Calculated properties

Compound; Case; Method; Remark; Result
am-SiO2 with a surface OH concentration of 4.1 per nm²; "C atom (in C2H8NSi; bonded to 3 H and N; one of 2 alike) of the adsorbed product of the step O-SiH(NMe2)2* → O-SiH2(NMe2)* + MeN=CH2 (earlier: SiH(NMe2)3 binds at O-H and loses NMe2 as HNMe2), coverage 0.69 per nm²"; r2SCAN ΔSCF on r2SCAN+rVV10 geometries; "not checked against measurements; one small patch, and a learned potential made the glass; the surface is metastable, as it has a lower form; the product may have lower forms"; "C 1s XPS chemical shift vs. gas-phase SiH[N(CH3)2]3 (C bonded to 3 H and N) 0.30 eV; initial-state C 1s binding-energy shift vs. C bound to 3 H and N in gas-phase tris(dimethylamino)silane (TDMAS) 0.97 eV; final-state (screening) part of the C 1s shift (relative to C bonded to 3 H and N in gaseous SiH(NMe2)3) -0.67 eV"
bare Cu(111) surface; "C atom (bonded to 2 F and C, and to Cu of the surface; one of 2 alike) of intact adsorbed C2F4, coverage 1.14 per nm²"; PBEsol ΔSCF on r2SCAN+rVV10 geometries; not checked against measurements; ΔBE(C 1s) vs. C bonded to 2 F and C in C2F4(g) after adding Φ of the adsorbate-free surface -4.40 eV